{"formula": "HgSb2SeSCl2", "sg": "Cm", "xc": "HSE", "remark": "doubtful: it relaxed to a cell whose proportions differ from the given one's by over 8%", "energy relative to the composition-weighted average of HgSb2Se2Cl2 and HgSb2S2Cl2 in their C2/m forms [meV atom⁻¹]": 1.552}